Simulation summary

| Crystal | Symmetry | System | Functional | Remark | Result |
|---|---|---|---|---|---|
| the reaction acac* + N2H4* → Hacac* + NH2NH* on Mo(110) | - | Hacac: acetylacetone (enol), acac: acetylacetonate | rev-vdW-DF2 | not checked against measurements | reaction energy with each species adsorbed separately -0.02 eV |
| ScAu | Pm-3m | r2SCAN-relaxed structure | r2SCAN with spin–orbit coupling + Boltzmann transport with a constant mean free path | the same calculation in r2SCAN missed its lab check; the lattice has imaginary phonons at 295 K in one or more functionals | low-field ordinary Hall constant at 295 K (positive if hole-like) 0.518 ×10⁻¹⁰ m³/C |
| SiC | F-43m | V on Si's site at the coherent twin boundary on (111), rotational twin, defect charge q = +1 | r2SCAN | not checked against measurements | dopant segregation energy at the site closest to the fault plane, taken from the side of the polar fault with the lower dopant energy, negative values meaning segregation is favored 0.112 eV; minimum segregation energy over sites near the planar fault, for the side of the polar fault on which the defect has the lower energy, negative if bound to the fault 0.024 eV |
| gaseous Ga(nPr)Cl2 | - | - | PBE0-D3(BJ) | - | permanent electric dipole moment 3.33 D; E_HOMO -8.38 eV; theoretical energy difference between the LUMO and the HOMO 7.24 eV; zero-point correction 252.6 kJ mol⁻¹; S°(298 K) 406 J/(mol K); strongest IR band position (harmonic) 426 cm⁻¹ |
| amorphous Ga-Zn oxide (Ga:Zn = 1:1) | - | Zn atom (with a share of the trapped electrons; neighbours O at 1.94, 2.03 and 2.20 Å; nearest metal Ga at 2.57 Å; 1.75 Å from the defect) at an O vacancy (charge 0; the missing O was bonded to 2 Ga and 2 Zn; nearest metals Zn at 1.7 Å, Ga at 1.8 Å, Ga at 1.8 Å, Zn at 2.6 Å and Zn at 3.1 Å) | r2SCAN | not checked against measurements; a learned potential made the glass; with the core hole its sign may differ | initial-state chemical shift of the Zn 1s binding energy from its mean in the defect-free film 1.04 eV; Zn 1s BE shift (initial state only, same atom, defective minus pristine) 0.75 eV |
| a-SiO2 (4.1 OH/nm²) | - | reaction O-H* + MoCl5 → O-MoCl4* + HCl at a full inhibitor layer of pinacolborane (bound by HBpin + H* → BC6H12O2* + H2; 2.8 per nm²), less one molecule per cell,, cell footprint 1.45 nm² | r2SCAN+rVV10 | one patch of a glass that a learned potential made; the slab has a lower form | reacting H-Cl distance at the transition state 1.43 Å; reacting Mo-O distance at the transition state 1.99 Å; reacting O-H distance at the transition state 1.41 Å; reacting Mo-Cl distance at the transition state 2.71 Å |
| the gas-phase dissociative electron attachment e⁻ + GeF3(OH) → GeF3⁻ + OH | - | - | CCSD(T)//ωB97X-D3(BJ) | not checked against measurements | reaction threshold energy from thermochemistry at 0 K 0.80 eV |
| Cu | Fm-3m | Ag-O pair (Ag on Cu's site and interstitial O), supercell size: 108 sites | PBEsol on rescaled r2SCAN geometries | not checked against measurements | E_bind for the most energetically favourable geometry found (positive if bound) 0.119 eV |
| pair of neutral Cr and Zn atoms in vacuum | - | lowest state found, head-on (180° c.m. scattering), c.m. energies | scalar-relativistic r2SCAN | not checked against measurements | turning-point distance for a collision energy of 1000 eV 0.525 Å; turning-point distance for a collision energy of 3000 eV 0.3698 Å |
| substrate-free HfO2 film 6 cation layers thick, cut parallel to the (001) plane of the tetragonal P42/nmc crystal | - | hkl for a 3.6 × 3.6 × 5.2 Å cell, 1 O_ads (peroxo) per 25 Å² cell per side | r2SCAN+rVV10 | not checked against measurements; it may have no barrier to the lower form; only metastable | avg. cation Bader charge, cation layer no. 1 from higher-vacuum-level surface 2.61 e; avg. cation Bader charge, cation layer no. 2 from higher-vacuum-level surface 2.66 e; avg. cation Bader charge, cation layer no. 3 from higher-vacuum-level surface 2.67 e; avg. cation Bader charge, cation layer no. 4 from higher-vacuum-level surface 2.67 e; avg. cation Bader charge, cation layer no. 5 from higher-vacuum-level surface 2.66 e; avg. cation Bader charge, cation layer no. 6 from higher-vacuum-level surface 2.61 e |
| hexagonal GaN | - | interstitial ruthenium atom (Ru(i)), N↑ − N↓ equivalent to 1 μB at q = +1 and 0 μB at q = 0, higher-lying local minimum at q = +1 | DD-r2SCAN | one charge is never the lowest (negative U); the spin is unsure; such barriers missed their lab check, and real ones can be far lower | classical electron trapping barrier from configuration-coordinate potential energy curves, defect charge +1 before capture 0.14 eV; nonradiative electron capture barrier in the Marcus approximation, charge state +1 before capture 0.15 eV; Marcus barrier for hole capture in charge state 0 2.08 eV |
| NH3 adsorption on the pristine TiN(111) slab with Ti termination | - | molecular adsorption, coverage 1.08 nm⁻² | RPBE | the same calculation in r2SCAN+rVV10 missed its lab check; the slab's magnetism is unchecked | adsorption energy, negative when adsorption is favourable -0.74 eV |
| bare (101) surface of anatase TiO2 | - | ordered monolayer of the phosphonic acid C11H25O4P (R-PO(OH)2 → RPO3H* + H*, R = 11-hydroxyundecyl, H* on a surface anion) | optB88-vdW on rev-vdW-DF2 geometries | not checked against measurements; a small difference, which magnifies errors | grafting energy per additional molecule between grafting densities of 2.58 and 3.45 nm⁻² (negative = favourable) -3.4 eV |
| missing oxygen atom in an amorphous InGaZnO4 network quenched at 3 K/ps | - | 168-atom cell, configuration 2 | DD-PBE0 | a learned potential made the glass; not checked against measurements | energy of the conduction band minimum relative to the (+2/0) transition level, between each charge state's most favourable site 0.11 eV |
| gaseous Ru(NMe2)2 | - | name: bis(dimethylamido)ruthenium | binary-encounter-Bethe (BEB) theory on Hartree-Fock orbitals with an ωB97M-V threshold | not checked against measurements; Hartree-Fock's electronic state may differ from DFT's | Maxwell-averaged electron ionisation rate coefficient ⟨σv⟩ at T_e = 2 eV 1e-15 m³/s; Maxwell-averaged electron ionisation rate coefficient ⟨σv⟩ at T_e = 3 eV 6.1e-15 m³/s; Maxwell-averaged electron ionisation rate coefficient ⟨σv⟩ at T_e = 5 eV 3.3e-14 m³/s; Maxwell-averaged electron ionisation rate coefficient ⟨σv⟩ at T_e = 10 eV 1.5e-13 m³/s |
| pristine Ru(0001) | - | reaction [C4H7O]* + Ru(EtCp)(dmpd) → dmpd* + [C4H7O]Ru(EtCp)* (Ru(EtCp)(dmpd) = (2,4-dimethylpentadienyl)(ethylcyclopentadienyl)ruthenium) at a full inhibitor layer of butanal (bound by butanal → C4H7O* + ½ H2; 3.8 per nm²), at a gas pressure of 10 Pa, in a 1.57 nm² simulation cell | transition-state theory on rev-vdW-DF2//r2SCAN+rVV10 | not checked against measurements; from a constrained structure, not a true saddle; the final products' energy is unknown; with estimated vibrations | log₁₀ of the net reaction rate per surface site (s⁻¹) at 150 °C, side reactions ignored -57.1; log₁₀ of the net reaction rate per surface site (s⁻¹) at 250 °C, side reactions ignored -46.4; log₁₀ of the net reaction rate per surface site (s⁻¹) at 350 °C, side reactions ignored -39.1 |